Calculations on a substitutional Co impurity at the Al site in wurtzite AlN [No. 186] (charge +1, spin 5/2, about C3v symmetry, nucleus: N with 4 Al at 1.88 to 1.91 Å, 3.08 Å from the atom with the most spin) with PBEsol on HSE06 geometries yield a ¹⁴N isotropic hyperfine coupling constant of -0.17 MHz, a ¹⁴N anisotropic hyperfine constant b (A∥ = a + 2b) of 0.14 MHz, a ¹⁴N nuclear quadrupole coupling constant of -0.04 MHz and an integrated spin magnetization in the atom's Voronoi volume of 0.009 electrons.
Calculations on a substitutional Sc impurity at the Ga site adjacent to a substitutional Ca impurity at the Ga site in wurtzite GaN (charge +1, spin 1, about Cs symmetry, nucleus: N with 4 Ga at 1.93 to 1.96 Å, 2.89 Å from the atom with the most spin, mean of 2 alike) with HSE06 yield a ¹⁴N isotropic hyperfine coupling constant of 1.99 MHz, a ¹⁴N anisotropic hyperfine constant b (A∥ = a + 2b) of 1.90 MHz, a ¹⁴N nuclear quadrupole coupling constant of 0.32 MHz, an EFG asymmetry (Vxx − Vyy)/Vzz of 0.46, an integrated spin magnetization in the atom's Voronoi volume of 0.067 electrons and a PAW-sphere s spin population of the atom of 0.002 electrons.
With HSE06, we obtain for a substitutional Si impurity at the B site adjacent to a substitutional Be impurity at the B site in h-BN [No. 194] (at the measured lattice, charge -1, spin 1/2, about C1 symmetry, nucleus: N with 2 B at 1.41 to 1.44 Å and 1 Si at 1.70 Å, 1.7 Å from the atom with the most spin) (remark: this charge is never the stable one) a ¹⁴N isotropic hyperfine coupling constant of 19.3 MHz, a ¹⁴N anisotropic hyperfine constant b (A∥ = a + 2b) of 2.93 MHz, a ¹⁴N nuclear quadrupole coupling constant of -0.95 MHz, an EFG asymmetry (Vxx − Vyy)/Vzz of 0.23, an integrated spin magnetization in the atom's Voronoi volume of 0.056 electrons and a PAW-sphere s spin population of the atom of 0.007 electrons.